formula  symmetry  case  method  result
BC8  -  isolated sheet, middle dopant pair  SevenNet-0 (machine-learned potential)  pair interaction energy E_int (negative values indicate attraction) 0.270 eV
Mn3FeRu2As3  Amm2, No. 38  -  DFT (LDA)  magnetic moment 1.34 μB/atom